Relaxed structures from a DFT study of Fe on Ge's site at the 30° Shockley partial in Ge (Fd-3m)

They can include metastable forms and reference structures, such as a clean host or a free molecule. Learned potentials proposed many of the starting structures, and made any amorphous part.

The defect in the dipole's cell (FeGe575, net moment 2 μB), relaxed in r2SCAN:
576
Lattice="21.4749 -19.7064 0.976 20.3655 19.7064 -0.8394 0 0 16.0607" pbc="T T T"
Ge 12.512 9.422 -0.332
Ge 28.774 10.245 -0.288
Ge 17.225 6.146 -0.161
Ge 26.496 6.964 -0.184
Ge 19.524 9.418 -0.152
Ge 26.471 9.413 -0.198
Ge 14.847 10.25 -0.224
Ge 14.866 12.728 -0.212
Ge 17.281 3.686 -0.088
Ge 24.25 3.683 -0.068
Ge 24.191 6.138 -0.131
Ge 19.547 6.959 -0.131
Ge 21.845 10.234 -0.147
Ge 21.851 12.693 -0.122
Ge 17.21 13.526 -0.138
Ge 24.166 13.513 -0.148
Ge 17.265 15.989 -0.069
Ge 24.203 15.97 -0.084
Ge 21.947 2.86 -0.043
Ge 19.607 16.811 -0.038
Ge 19.762 -0.416 0.094
Ge 15.204 0.404 0.079
Ge 22.066 0.404 0.075
Ge 19.895 -2.872 0.2
Ge 12.939 -0.43 0.156
Ge 12.972 -2.903 0.287
Ge 26.886 -2.876 0.293
Ge 29.327 -6.959 0.442
Ge 10.747 -6.304 0.456
Ge 10.741 -3.896 0.456
Ge 31.665 -3.621 0.5
Ge 8.411 -7.028 0.578
Ge 31.662 -6.11 0.55
Ge 6.14 -2.896 0.696
Ge 34.026 -2.827 0.865
Ge 6.204 -0.411 0.87
Ge 3.949 0.428 0.963
Ge 41.25 -0.419 1.075
Ge 38.948 0.419 1.115
Ge 4.23 2.886 1.195
Ge 34.22 -0.366 1.288
Ge 6.6 3.685 1.279
Ge 6.646 6.153 1.37
Ge 34.546 3.765 1.475
Ge 34.577 6.203 1.529
Ge 8.995 6.936 1.584
Ge 32.238 3.001 1.702
Ge 29.956 7.006 1.669
Ge 29.942 9.447 1.691
Ge 11.346 10.262 1.651
Ge 9.601 -0.654 1.793
Ge 11.436 2.809 1.755
Ge 13.757 3.669 1.837
Ge 13.712 6.136 1.752
Ge 27.663 6.158 1.816
Ge 16.04 6.963 1.827
Ge 16.025 9.43 1.799
Ge 18.356 10.24 1.85
Ge 25.313 10.229 1.819
Ge 25.311 12.678 1.841
Ge 18.461 2.863 1.946
Ge 25.415 2.866 1.946
Ge 27.705 3.705 1.876
Ge 20.714 6.137 1.887
Ge 23.027 6.955 1.877
Ge 23.001 9.41 1.858
Ge 18.369 12.704 1.873
Ge 20.697 13.52 1.893
Ge 23.07 16.807 1.945
Ge 20.774 3.68 1.953
Ge 20.747 15.979 1.961
Ge 16.296 -0.42 2.139
Ge 23.243 -0.419 2.092
Ge 30.064 -0.397 2.085
Ge 11.751 0.381 2.136
Ge 18.598 0.408 2.101
Ge 25.535 0.41 2.068
Ge 18.748 -16.82 2.172
Ge 21.074 -15.991 2.157
Ge 21.13 -13.531 2.239
Ge 21.07 -3.692 2.22
Ge 16.426 -2.877 2.23
Ge 23.382 -2.874 2.231
Ge 16.519 -12.691 2.296
Ge 23.458 -12.712 2.26
Ge 23.477 -10.25 2.297
Ge 16.523 -10.241 2.328
Ge 18.834 -9.422 2.291
Ge 25.806 -9.437 2.349
Ge 18.812 -6.967 2.282
Ge 25.796 -6.973 2.333
Ge 14.174 -6.168 2.345
Ge 21.125 -6.149 2.275
Ge 14.132 -3.712 2.292
Ge 28.084 -3.686 2.344
Ge 11.895 -9.464 2.45
Ge 28.124 -6.152 2.419
Ge 9.582 -3.011 2.431
Ge 30.404 -2.827 2.428
Ge 32.219 0.645 2.358
Ge 30.492 -10.284 2.519
Ge 11.882 -7.024 2.475
Ge 32.843 -6.96 2.586
Ge 7.254 -6.219 2.605
Ge 7.276 -3.78 2.649
Ge 35.188 -6.162 2.773
Ge 35.235 -3.693 2.848
Ge 7.575 0.373 2.797
Ge 37.602 -2.894 2.931
Ge 2.82 -0.425 2.954
Ge 0.533 0.418 3.002
Ge 37.878 -0.434 3.138
Ge 35.621 0.408 3.205
Ge 7.799 2.821 3.269
Ge 35.693 2.89 3.423
Ge 10.175 6.077 3.628
Ge 33.427 7.013 3.557
Ge 10.171 3.58 3.688
Ge 31.098 3.887 3.684
Ge 31.09 6.294 3.689
Ge 12.51 6.935 3.732
Ge 12.514 9.42 3.687
Ge 28.786 10.241 3.728
Ge 26.503 6.972 3.83
Ge 26.476 9.422 3.817
Ge 14.851 10.238 3.798
Ge 14.874 12.709 3.817
Ge 14.953 2.854 3.89
Ge 28.869 2.895 3.88
Ge 17.275 3.681 3.931
Ge 24.253 3.685 3.949
Ge 17.217 6.144 3.856
Ge 24.198 6.141 3.885
Ge 19.542 6.957 3.885
Ge 19.522 9.418 3.862
Ge 21.843 10.236 3.868
Ge 21.855 12.696 3.891
Ge 17.213 13.518 3.887
Ge 24.174 13.516 3.865
Ge 24.22 15.975 3.926
Ge 21.951 2.862 3.974
Ge 17.268 15.98 3.962
Ge 19.605 16.808 3.986
Ge 19.796 -0.413 4.107
Ge 26.643 -0.414 4.121
Ge 15.084 0.401 4.13
Ge 22.092 0.408 4.095
Ge 28.906 0.424 4.066
Ge 22.213 -16.818 4.156
Ge 17.629 -15.979 4.207
Ge 24.554 -15.989 4.186
Ge 17.598 -3.695 4.239
Ge 19.901 -2.869 4.216
Ge 12.774 -0.455 4.235
Ge 17.668 -13.522 4.283
Ge 24.616 -13.528 4.271
Ge 19.983 -12.703 4.258
Ge 26.956 -12.717 4.342
Ge 19.992 -10.244 4.294
Ge 15.367 -9.422 4.346
Ge 22.312 -9.427 4.302
Ge 15.347 -6.972 4.341
Ge 22.293 -6.968 4.292
Ge 24.615 -6.155 4.324
Ge 17.652 -6.149 4.291
Ge 24.563 -3.697 4.262
Ge 12.974 -2.903 4.309
Ge 26.878 -2.864 4.309
Ge 13.067 -10.262 4.427
Ge 26.984 -10.247 4.371
Ge 29.324 -9.435 4.496
Ge 29.334 -6.951 4.451
Ge 10.701 -6.174 4.48
Ge 10.685 -3.71 4.489
Ge 31.685 -3.601 4.494
Ge 8.406 -7.019 4.595
Ge 31.672 -6.096 4.551
Ge 6.182 -2.929 4.702
Ge 6.392 -0.46 4.816
Ge 34.079 -2.855 4.856
Ge 4.086 0.406 4.927
Ge 32.315 0.641 4.926
Ge 41.238 -0.426 5.14
Ge 34.46 -0.419 5.196
Ge 38.961 0.418 5.197
Ge 4.249 2.875 5.199
Ge 6.612 3.676 5.274
Ge 6.654 6.147 5.374
Ge 34.589 3.781 5.455
Ge 34.593 6.217 5.536
Ge 32.295 2.997 5.585
Ge 9 6.936 5.593
Ge 29.95 7.029 5.732
Ge 29.941 9.462 5.732
Ge 11.344 10.271 5.663
Ge 11.404 2.791 5.786
Ge 13.701 6.123 5.773
Ge 27.661 6.163 5.834
Ge 16.032 6.953 5.848
Ge 16.024 9.421 5.821
Ge 25.311 10.227 5.835
Ge 13.738 3.651 5.858
Ge 27.706 3.709 5.883
Ge 20.716 6.14 5.902
Ge 23.029 6.955 5.892
Ge 23 9.41 5.873
Ge 18.356 10.233 5.868
Ge 18.375 12.695 5.892
Ge 25.305 12.676 5.862
Ge 20.702 13.517 5.909
Ge 30.289 -0.353 5.98
Ge 18.467 2.866 5.96
Ge 25.417 2.867 5.966
Ge 20.777 3.683 5.968
Ge 20.756 15.976 5.976
Ge 23.082 16.808 5.956
Ge 16.334 -0.419 6.112
Ge 23.238 -0.416 6.137
Ge 18.626 0.411 6.095
Ge 25.53 0.412 6.126
Ge 18.756 -16.814 6.196
Ge 21.079 -15.982 6.181
Ge 21.072 -3.689 6.238
Ge 16.431 -2.875 6.238
Ge 23.384 -2.871 6.25
Ge 21.133 -13.523 6.259
Ge 16.532 -12.681 6.306
Ge 23.459 -12.702 6.279
Ge 16.528 -10.232 6.342
Ge 23.482 -10.24 6.313
Ge 18.839 -9.416 6.308
Ge 18.814 -6.962 6.302
Ge 25.809 -6.958 6.347
Ge 21.127 -6.145 6.293
Ge 14.139 -3.712 6.315
Ge 28.111 -3.659 6.349
Ge 11.577 0.355 6.259
Ge 11.897 -9.46 6.439
Ge 25.813 -9.425 6.366
Ge 11.888 -7.024 6.44
Ge 14.181 -6.166 6.354
Ge 28.142 -6.132 6.427
Ge 30.443 -2.796 6.423
Ge 30.493 -10.283 6.531
Ge 32.836 -6.947 6.602
Ge 7.248 -6.228 6.632
Ge 9.548 -3.001 6.58
Ge 7.253 -3.789 6.7
Ge 35.186 -6.166 6.793
Ge 35.235 -3.701 6.872
Ge 2.892 -0.424 6.925
Ge 7.388 0.411 6.92
Ge 37.592 -2.888 6.953
Ge 0.606 0.418 6.991
Ge 37.788 -0.418 7.188
Ge 9.527 -0.648 7.253
Ge 35.51 0.455 7.256
Ge 7.761 2.844 7.303
Ge 35.667 2.922 7.445
Ge 10.165 6.083 7.647
Ge 33.437 7.018 7.569
Ge 10.152 3.589 7.709
Ge 31.163 3.729 7.661
Ge 31.14 6.181 7.685
Ge 12.504 6.939 7.748
Ge 12.511 9.425 7.7
Ge 26.497 6.967 7.847
Ge 26.472 9.415 7.832
Ge 14.849 10.242 7.816
Ge 28.776 10.244 7.755
Ge 14.872 12.715 7.838
Ge 14.966 2.853 7.903
Ge 28.882 2.908 7.884
Ge 17.28 3.688 7.945
Ge 17.224 6.147 7.873
Ge 24.193 6.139 7.904
Ge 19.546 6.96 7.902
Ge 19.524 9.419 7.882
Ge 21.844 10.235 7.885
Ge 21.85 12.694 7.911
Ge 17.215 13.519 7.9
Ge 24.166 13.514 7.884
Ge 24.201 15.971 7.949
Ge 29.112 0.466 8.015
Ge 21.95 2.861 7.991
Ge 24.252 3.683 7.966
Ge 17.273 15.98 7.976
Ge 19.614 16.809 7.999
Ge 19.772 -0.412 8.14
Ge 26.803 -0.402 8.104
Ge 15.201 0.404 8.112
Ge 22.08 0.407 8.132
Ge 22.23 -16.817 8.168
Ge 17.622 -15.979 8.226
Ge 24.569 -15.99 8.192
Ge 19.899 -2.868 8.234
Ge 12.936 -0.431 8.188
Ge 17.665 -13.52 8.3
Ge 24.623 -13.528 8.28
Ge 19.982 -12.7 8.276
Ge 19.997 -10.241 8.31
Ge 22.317 -9.421 8.318
Ge 22.304 -6.961 8.306
Ge 17.645 -6.145 8.308
Ge 24.628 -6.144 8.338
Ge 17.594 -3.689 8.256
Ge 24.583 -3.683 8.275
Ge 12.971 -2.902 8.319
Ge 26.907 -2.858 8.322
Ge 26.964 -12.723 8.352
Ge 13.054 -10.242 8.441
Ge 26.988 -10.25 8.384
Ge 15.364 -9.424 8.362
Ge 15.338 -6.974 8.359
Ge 29.325 -9.434 8.509
Ge 29.333 -6.948 8.465
Ge 10.747 -6.303 8.488
Ge 10.74 -3.896 8.488
Ge 31.673 -3.583 8.516
Ge 8.412 -7.028 8.615
Ge 31.665 -6.083 8.569
Ge 6.139 -2.897 8.728
Ge 34.06 -2.854 8.87
Ge 6.199 -0.411 8.903
Ge 3.941 0.427 8.998
Ge 41.288 -0.424 9.128
Ge 34.385 -0.417 9.243
Ge 39.003 0.416 9.184
Ge 4.228 2.886 9.227
Ge 6.599 3.686 9.31
Ge 6.646 6.154 9.4
Ge 34.576 3.776 9.497
Ge 34.593 6.213 9.553
Ge 8.995 6.939 9.614
Ge 32.278 2.997 9.689
Ge 29.974 6.986 9.717
Ge 29.951 9.432 9.732
Ge 11.343 10.274 9.678
Ge 9.597 -0.654 9.822
Ge 11.434 2.81 9.786
Ge 13.711 6.137 9.782
Ge 27.671 6.16 9.842
Ge 16.025 9.428 9.838
Ge 13.754 3.67 9.868
Ge 27.717 3.711 9.898
Ge 20.714 6.138 9.919
Ge 16.038 6.962 9.862
Ge 23.028 6.955 9.909
Ge 23.002 9.41 9.89
Ge 18.355 10.24 9.885
Ge 25.314 10.227 9.85
Ge 18.369 12.703 9.912
Ge 25.312 12.678 9.872
Ge 20.697 13.519 9.928
Ge 18.462 2.864 9.977
Ge 25.433 2.866 9.974
Ge 20.775 3.681 9.985
Ge 20.747 15.978 10
Ge 23.07 16.807 9.981
Ge 23.314 -0.408 10.135
Ge 30.215 -0.361 10.115
Ge 18.594 0.409 10.135
Ge 25.638 0.415 10.12
Ge 18.759 -16.817 10.209
Ge 21.082 -15.987 10.192
Ge 16.293 -0.42 10.172
Ge 11.747 0.382 10.166
Ge 32.437 0.638 10.22
Ge 21.136 -13.527 10.273
Ge 16.531 -12.681 10.326
Ge 23.462 -12.707 10.292
Ge 23.482 -10.244 10.328
Ge 18.841 -9.414 10.321
Ge 18.821 -6.959 10.312
Ge 21.135 -6.14 10.305
Ge 14.132 -3.712 10.324
Ge 21.084 -3.683 10.25
Ge 16.425 -2.876 10.261
Ge 23.401 -2.865 10.262
Ge 16.531 -10.232 10.357
Ge 25.812 -9.429 10.379
Ge 25.807 -6.963 10.362
Ge 14.175 -6.167 10.377
Ge 28.137 -6.141 10.445
Ge 28.112 -3.672 10.368
Ge 30.491 -10.28 10.548
Ge 11.898 -9.463 10.482
Ge 11.883 -7.023 10.507
Ge 9.581 -3.011 10.462
Ge 30.436 -2.811 10.473
Ge 32.834 -6.943 10.617
Ge 7.254 -6.219 10.639
Ge 7.275 -3.78 10.681
Ge 35.18 -6.149 10.812
Ge 7.574 0.374 10.827
Ge 35.218 -3.675 10.895
Ge 37.596 -2.89 10.965
Ge 2.825 -0.426 11
Ge 0.539 0.415 11.057
Ge 37.882 -0.434 11.189
Ge 35.613 0.389 11.26
Ge 7.798 2.823 11.3
Ge 35.682 2.874 11.455
Ge 33.433 7.004 11.586
Ge 10.171 3.582 11.718
Ge 31.148 3.801 11.73
Ge 10.174 6.08 11.658
Ge 31.119 6.233 11.731
Ge 12.511 9.425 11.715
Ge 12.509 6.939 11.761
Ge 26.479 9.417 11.847
Ge 14.846 10.247 11.832
Ge 28.791 10.232 11.762
Ge 14.951 2.854 11.92
Ge 28.88 2.915 11.904
Ge 17.217 6.142 11.888
Ge 24.203 6.139 11.914
Ge 19.541 6.957 11.916
Ge 26.509 6.966 11.86
Ge 19.523 9.418 11.895
Ge 21.844 10.235 11.899
Ge 14.864 12.723 11.854
Ge 21.856 12.695 11.923
Ge 17.206 13.524 11.922
Ge 24.176 13.515 11.896
Ge 21.959 2.863 12.002
Ge 17.273 3.681 11.961
Ge 24.263 3.682 11.977
Ge 17.254 15.986 11.999
Ge 24.222 15.974 11.958
Ge 19.595 16.808 12.021
Ge 19.806 -0.413 12.13
Ge 22.108 0.408 12.114
Ge 22.213 -16.818 12.192
Ge 17.618 -15.983 12.238
Ge 24.554 -15.99 12.22
Ge 19.904 -2.869 12.244
Ge 26.802 -0.404 12.182
Ge 15.078 0.401 12.158
Ge 29.118 0.474 12.171
Ge 17.666 -13.526 12.315
Ge 24.616 -13.528 12.303
Ge 19.982 -12.702 12.29
Ge 19.995 -10.242 12.325
Ge 22.316 -9.422 12.332
Ge 22.303 -6.96 12.322
Ge 17.653 -6.151 12.32
Ge 17.6 -3.695 12.268
Ge 24.587 -3.68 12.292
Ge 12.973 -2.904 12.34
Ge 26.918 -2.864 12.348
Ge 12.769 -0.456 12.264
Ge 26.955 -12.719 12.373
Ge 26.982 -10.249 12.401
Ge 15.367 -9.427 12.376
Ge 15.347 -6.975 12.371
Ge 24.629 -6.144 12.355
Ge 13.068 -10.268 12.457
Ge 29.32 -9.438 12.527
Ge 29.327 -6.956 12.483
Ge 10.701 -6.175 12.511
Ge 10.684 -3.711 12.519
Ge 8.407 -7.025 12.628
Ge 31.656 -6.1 12.589
Ge 31.666 -3.609 12.553
Fe 31.87 0.574 12.598
Ge 6.183 -2.927 12.734
Ge 6.397 -0.459 12.85
Ge 34.014 -2.78 12.865
Ge 4.094 0.406 12.964
Ge 34.105 -0.266 13.101
Ge 41.216 -0.426 13.191
Ge 4.252 2.876 13.231
Ge 38.928 0.417 13.253
Ge 6.614 3.677 13.306
Ge 6.655 6.147 13.404
Ge 34.503 3.712 13.48
Ge 32.253 2.73 13.647
Ge 34.562 6.169 13.567
Ge 9 6.936 13.624
Ge 11.343 10.27 13.695
Ge 11.404 2.792 13.815
Ge 13.7 6.125 13.801
Ge 29.963 6.996 13.76
Ge 16.023 9.421 13.848
Ge 29.947 9.439 13.759
Ge 13.738 3.652 13.887
Ge 27.717 3.703 13.922
Ge 20.717 6.138 13.93
Ge 27.664 6.156 13.866
Ge 16.032 6.953 13.877
Ge 23.03 6.954 13.918
Ge 23.001 9.408 13.902
Ge 18.355 10.234 13.897
Ge 25.312 10.224 13.864
Ge 18.374 12.697 13.921
Ge 25.306 12.673 13.892
Ge 20.702 13.517 13.938
Ge 18.467 2.864 13.987
Ge 25.425 2.868 13.995
Ge 20.778 3.681 13.995
Ge 20.755 15.977 14.005
Ge 23.081 16.807 13.986
Ge 16.331 -0.421 14.136
Ge 23.255 -0.419 14.146
Ge 18.623 0.409 14.113
Ge 25.556 0.411 14.133
Ge 18.742 -16.816 14.23
Ge 21.069 -15.985 14.213
Ge 21.129 -13.526 14.291
Ge 16.508 -12.712 14.337
Ge 23.456 -12.704 14.31
Ge 23.48 -10.242 14.344
Ge 18.83 -9.43 14.338
Ge 18.809 -6.971 14.331
Ge 21.125 -6.151 14.322
Ge 14.137 -3.715 14.344
Ge 21.072 -3.692 14.265
Ge 16.43 -2.878 14.266
Ge 23.387 -2.875 14.276
Ge 30.478 -0.309 14.28
Ge 11.578 0.356 14.289
Ge 16.515 -10.253 14.373
Ge 25.811 -9.429 14.397
Ge 25.808 -6.961 14.38
Ge 14.18 -6.17 14.383
Ge 28.12 -3.667 14.395
Ge 11.897 -9.469 14.468
Ge 11.887 -7.029 14.47
Ge 28.141 -6.141 14.465
Ge 30.448 -2.794 14.503
Ge 30.492 -10.283 14.562
Ge 32.829 -6.949 14.632
Ge 9.549 -3.001 14.61
Ge 7.248 -6.226 14.659
Ge 7.254 -3.788 14.729
Ge 35.162 -6.123 14.815
Ge 35.19 -3.635 14.891
Ge 37.559 -2.872 14.98
Ge 2.893 -0.425 14.956
Ge 0.606 0.417 15.022
Ge 7.394 0.412 14.951
Ge 37.637 -0.395 15.197
Ge 35.286 0.461 15.25
Ge 9.531 -0.648 15.286
Ge 7.764 2.845 15.334
Ge 35.624 2.911 15.476
Ge 33.422 6.997 15.599
Ge 10.154 3.589 15.74
Ge 31.164 3.672 15.682
Ge 10.166 6.084 15.677
Ge 31.132 6.143 15.726
Ge 12.505 6.938 15.778
Ge 14.967 2.853 15.931
Ge 28.872 2.888 15.935
Ge 26.721 -0.425 16.149
Ge 29.007 0.43 16.077
Ge 22.228 -16.817 16.197
Ge 24.567 -15.991 16.222
Ge 17.591 -15.992 16.256
Ge 17.651 -13.533 16.331
Ge 24.622 -13.53 16.31
Ge 19.97 -12.709 16.306
Ge 19.989 -10.25 16.341
Ge 22.31 -9.43 16.348
Ge 22.295 -6.971 16.337
Ge 17.641 -6.152 16.337
Ge 17.59 -3.694 16.284
Ge 24.566 -3.697 16.306
Ge 26.963 -12.727 16.382
Ge 26.984 -10.255 16.415
Ge 15.358 -9.436 16.392
Ge 15.334 -6.981 16.388
Ge 24.618 -6.156 16.369
Ge 13.048 -10.256 16.471
Ge 29.321 -9.442 16.542
